## reaction Rh(C2H4)2(acac)* → Rh(CH3C(O)CHC(CH2)O)(C2H4)2* + H* on Rh(211) precovered with 7.3 CO per nm², 1.78 nm² cell, acac: acetylacetonate
harmonic transition-state theory on r2SCAN+rVV10//rev-vdW-DF2 results
remark: the same calculation in rev-vdW-DF2 missed its lab check on clean surfaces' barriers; the slab's lower magnetic state isn't used; may be too fast, as any rise to the separated fragments isn't counted
log10 k_fwd (s⁻¹) at 200 °C: 9.7
log10 k_fwd (s⁻¹) at 300 °C: 10.1
log10 k_fwd (s⁻¹) at 400 °C: 10.4
log10 of the reactive sticking probability at 300 °C, assuming no blocking by the layer: 0.0

## reaction Si2Cl6* → 2 SiCl3* on Ni/Si-terminated NiSi(111) precovered with 7.8 Ni per nm², 1.16 nm² of surface per periodic cell
harmonic transition-state theory on rev-vdW-DF2 results
remark: this method missed its lab check on clean surfaces' barriers; an adsorbed state may be short-lived; the path may rise further; only an estimate, as no saddle converged; may be too fast, as any rise to the separated fragments isn't counted
log10 k_fwd (s⁻¹) at 200 °C: 13.0
log10 k_fwd (s⁻¹) at 300 °C: 12.8
log10 k_fwd (s⁻¹) at 400 °C: 12.7

## reaction Ni(dmap)2* → Ni(dmap)* + dmap* on Al/Ni-terminated NiAl(110) precovered with 1.8 CH3CH(CH2)CH3 per nm², 1.64 nm² cell, dmap: 1-dimethylamino-2-propoxide
harmonic transition-state theory on rev-vdW-DF2 results
remark: this method missed its lab check on clean surfaces' barriers; the path may rise further; only an estimate, as no saddle converged; may be too fast, as any rise to the separated fragments isn't counted; DFT didn't follow the whole path
log10 k_fwd (s⁻¹) at 200 °C: 10.8
log10 k_fwd (s⁻¹) at 300 °C: 11.2
log10 k_fwd (s⁻¹) at 400 °C: 11.6

## reaction Al(N(CH3)2)I2* → Al(N(CH3)2)I* + I* on Al/Cu-terminated η2-CuAl(001) (axes b < c < a)
harmonic transition-state theory on RPBE//rev-vdW-DF2 results
log10 k_fwd (s⁻¹) at 200 °C: 9.4
log10 k_fwd (s⁻¹) at 300 °C: 10.0
log10 k_fwd (s⁻¹) at 400 °C: 10.4
log10 of the reverse rate coefficient in s⁻¹ per surface site at 300 °C, for unit coverages of the reacting species: 8.0
log10 of the reactive sticking probability at 300 °C: 0.0